DFT results

According to r²SCAN, SrCaBiTaO6 (R3) has an electron self-trapping energy of 1.10 eV and a depth of the self-trapped electron's level of 2.68 eV.

According to r2SCAN+rVV10, CsThAgPo3 (Cmmm) has an energy of formation of -0.95 eV/atom.

At the r2SCAN+rVV10 level, La4Ge3 (I-43d) shows a shear modulus of 32 GPa and a Young's modulus of 80 GPa.

At the r²SCAN level, Ni2Cu2Zn3Ge (321) (Pn-3m) (without spin polarization) shows a surface energy of 1.38 J/m2.

According to r²SCAN, PbTi3O7 (11-1) (C2/c) has a surface energy of 0.82 J/m2.

At the r²SCAN level, TaVCo (Amm2) shows an energy of the cheapest swap of two unlike atoms of -0.19 eV.

At the r²SCAN level, the (010) surface of Ca3Y2GeS4 (C2/m) shows a work function of 3.18 eV.

According to r2SCAN+U, CsCuMo2O8 (P-3) has a computed band gap of 1.42 eV.